formula; theory; remark; standard deviation over sites of the Fermi level, counted upwards from the conduction band minimum, at which the ion takes two electrons and parts into a neutral O vacancy and a distant ion (charge +1) [eV]
O-site Cl dopant in a-InGaZnO₄; HSE06 (relaxed in HSE06); "a learned potential made the glass; not checked against measurements; some of the neutral vacancies are shallow in r2SCAN, and may ionise in a larger cell"; 0.42
Cl dopant at the O site of amorphous In-Zn-O with cation ratio In:Zn = 2:1; DD-PBE0; "a learned potential made the glass; not checked against measurements; the sites that gave a value needn't be typical; some of the neutral vacancies are shallow in r2SCAN, and may ionise in a larger cell"; 0.16